Calculated properties

Q: What does r2SCAN-D4//PBE0-D3(BJ) give for the gas-phase reaction Rh(hfac)(CO)2 → Rh(CO)2 + hfac (hfac: hexafluoroacetylacetonato) (remark: not checked against measurements)?
A: The BDE_298 is 435.8 kJ/mol.

Task: estimate the r2SCAN+rVV10 result for SiCl₄ adsorbate on a clean CoSi₂(111) substrate ending in a Si/Co/Si trilayer (coverage 0.91 per nm², intact) (remark: at best metastable, as a reacted form is lower in r2SCAN+rVV10).
Answer: deformation energy of the substrate 0.00 eV, energy cost of distorting the adsorbate from its free geometry to its adsorbed geometry 0.00 eV, E_int between the deformed adsorbate and surface -0.41 eV, nonlocal dispersion contribution to the adsorption energy -0.31 eV, ZPE change on adsorption 0.01 eV and highest harmonic wavenumber of the adsorbate 615 cm⁻¹